First-principles data

monoclinic CdMg4GeS4Te2 (Cm) by optB88-vdW (remark: doubtful: it includes the strain energy of another functional's geometry) → ΔE_mix vs. P3m1 Mg2CdS2Te and P3m1 Mg2GeS2Te -6.076 meV per atom